Simulation summary

| Compound | Theory | Remark | Result |
|---|---|---|---|
| zinc tin phosphide (110) (I4̄2d) on top of Ga₂AsP(112) (P4̄m2) [zincblende (110)], fit 3 | r²SCAN+rVV10 with dielectric-dependent hybrid r²SCAN band edges | not checked against measurements | VBM of ZnSnP₂ relative to Ga₂AsP -0.12 eV; CBM of ZnSnP₂ relative to Ga₂AsP -0.18 eV |
| tin(110) (I4₁/amd) grown on boron carbide (010) (Cm) | r²SCAN+rVV10 | - | shortest distance across the interface 2.23 Å; interface dipole potential step ΔV 0.37 eV |
| Ir(001) on MoN(10−10) (δ-MoN structure) | r²SCAN+rVV10 | this method failed its lab check | interfacial cleavage energy 3.97 J/m²; metal–substrate work of adhesion Wa (not exceeding 2σ_metal) 3.97 J/m²; Young–Dupré contact angle 83 deg |
| titanium aluminum carbide 312 (0001) (P6₃/mmc) grown on vanadium aluminum carbide (0001) (P6₃/mmc) | r²SCAN+rVV10 | - | work of separation (WoS) 4.79 J/m²; shortest distance across the interface 2.56 Å; contact potential difference (CPD) -0.04 eV |
| indium oxyfluoride (101) (Fddd) on top of zinc orthostannate (100) (Imma) [spinel (110)] | r²SCAN+rVV10 with HSE06 band edges | - | VBM of InOF relative to Zn₂SnO₄ -0.54 eV; CBM of InOF relative to Zn₂SnO₄ -0.21 eV |
| zirconium disulfide (0001) (P3̄m1) grown on InGaN₂(010) (Pmc2₁) [wurtzite (10-10)] | r²SCAN+rVV10 | - | work of separation (WoS) 0.58 J/m²; shortest distance across the interface 2.60 Å; interface dipole potential step ΔV 0.35 eV |
| ScAl₃N₄(010) (Cm) grown on platinum(111) (Fm3̄m) | r²SCAN+rVV10 | an idealized interface; this method failed its lab check | inverse interfacial capacitance density in the optical limit -1.1 m²/F; EOT increase with ions held fixed -0.4 Å |
| calcium pyrotantalate (110) (Fd3̄m) on top of barium stannate (110) (Pm3̄m) | r²SCAN+rVV10 with HSE06 band edges | - | VBM of Ca₂Ta₂O₇ relative to BaSnO₃ 1.54 eV; CBM of Ca₂Ta₂O₇ relative to BaSnO₃ 2.67 eV |
| dysprosium dihydride (111) (Fm3̄m) grown on tantalum hemicarbide (0001) (P3̄m1) | r²SCAN+rVV10 | - | work of separation (WoS) 2.66 J/m²; shortest distance across the interface 1.96 Å; contact potential difference (CPD) -2.01 eV |
| niobium carbide (100) (Fm3̄m) grown on HZO(001) (P1̄) [baddeleyite (001)] | r²SCAN+rVV10 | this method failed a lab check: work of separation | work of separation (WoS) 1.59 J/m² |
| Ir(001) on BN(110) (zinc blende structure) | r²SCAN+rVV10 | this method failed its lab check | interfacial cleavage energy 2.55 J/m²; metal–substrate work of adhesion Wa (not exceeding 2σ_metal) 2.55 J/m²; Young–Dupré contact angle 106 deg |
| Ge/GaAs0.0625P0.75Sb0.1875 on GaAs(110) | HSE06 + SOC | this method failed a lab check: barrier for electrons | CBM of GaAs₀.₀₆₂₅P₀.₇₅Sb₀.₁₈₇₅ relative to Ge 0.254 eV |
| yttrium disilicate (010) (C2/m) grown on tin dioxide (110) (P4₂/mnm) | r²SCAN+rVV10 | - | work of separation (WoS) 1.12 J/m²; shortest distance across the interface 2.05 Å; interface dipole potential step ΔV -2.44 eV |
| P6/mmm LaCu2(10-11) on R-3m KLaTe2(0001) | r²SCAN+rVV10 | this method failed a lab check: work of separation | work of separation (WoS) 0.32 J/m² |
| Pm-3m ScPd3(111) on I-42d SiO2(101) | r²SCAN+rVV10 with HSE06 band edges | this method failed a lab check: a barrier's change between two metals on one substrate | Schottky barrier to the conduction band 3.22 eV; Schottky barrier to the valence band 4.60 eV |
| P42/mnm NiF2(100) on R-3m CuCrO2(1-102) | r²SCAN+rVV10 with HSE06 band edges | - | VBM of NiF₂ relative to CuCrO₂ -2.59 eV; CBM of NiF₂ relative to CuCrO₂ 0.14 eV |
| In0.0625Al0.125Ga0.8125As/In0.5625Al0.4375As0.1875P0.8125 on GaAs0.9375Sb0.0625(001) | HSE06 + SOC | - | CBM of In₀.₅₆₂₅Al₀.₄₃₇₅As₀.₁₈₇₅P₀.₈₁₂₅ relative to In₀.₀₆₂₅Al₀.₁₂₅Ga₀.₈₁₂₅As 0.311 eV; VBM of In₀.₀₆₂₅Al₀.₁₂₅Ga₀.₈₁₂₅As relative to In₀.₅₆₂₅Al₀.₄₃₇₅As₀.₁₈₇₅P₀.₈₁₂₅ 0.483 eV; calculated band gap of In₀.₀₆₂₅Al₀.₁₂₅Ga₀.₈₁₂₅As 1.336 eV; calculated band gap of In₀.₅₆₂₅Al₀.₄₃₇₅As₀.₁₈₇₅P₀.₈₁₂₅ 2.131 eV |
| Cu₃Au(111)/Si-terminated cobalt monosilicide (111) (FeSi structure) interface | r²SCAN+rVV10 | - | interfacial cleavage energy 2.94 J/m²; metal–substrate work of adhesion Wa (not exceeding 2σ_metal) 2.94 J/m²; Young–Dupré contact angle 36 deg; interfacial distance 1.26 Å |
| germanium(100)–Ti₃Pd₅ interface | r²SCAN | - | interface energy 0.41 J/m² |
| hafnium ditelluride (0001) (P3̄m1) grown on TaRu(101) (P4/mmm) | r²SCAN+rVV10 | - | work of separation (WoS) 1.26 J/m²; shortest distance across the interface 2.68 Å; contact potential difference (CPD) 0.15 eV |
| BST50(100) (I4mm) [perovskite (110)] grown on scandium(III) telluride (001) (Fddd) | r²SCAN+rVV10 | - | work of separation (WoS) 1.20 J/m²; shortest distance across the interface 1.89 Å; interface dipole potential step ΔV -0.52 eV |
| 1L-W₀.₅Mo₀.₅S₂/1L-MoTeSe | r²SCAN+rVV10 with HSE06 band edges | this method failed a lab check: barrier for holes | VBM of MoTeSe relative to W0.5Mo0.5S2 0.298 eV |
| GaSb₀.₇₅P₀.₂₅/indium arsenide heterojunction, pseudomorphic on InAs(001) | HSE06 + SOC | - | CBM of InAs relative to GaSb0.75P0.25 -0.661 eV; VBM of GaSb0.75P0.25 relative to InAs 0.518 eV; calculated band gap of GaSb0.75P0.25 0.443 eV; calculated band gap of InAs 0.300 eV |
| palladium(001)/B-terminated titanium diboride (0001) (aluminium diboride structure) interface | r²SCAN+rVV10 | this method failed its lab check | interfacial cleavage energy 4.74 J/m²; metal–substrate work of adhesion Wa (not exceeding 2σ_metal) 4.20 J/m²; Young–Dupré contact angle 0 deg |